Simulation summary

According to DFT (PBEsol), a slab cut parallel to the (001) plane of IrBiO4 (about 7 Å thick (on the ordered crystal's own axes), with As for the outermost Bi) has a workfunction of 5.9 eV. According to DFT (PBEsol), substitutional N on the S site in a sheet of germanium monosulfide (GeS) (3.7% N) (remark: doubtful: a missing or small moment may come from starting with too little spin, or none) has a density of states N(E) averaged over approximately E_F ± 0.4 eV of 0.105 states/eV per atom.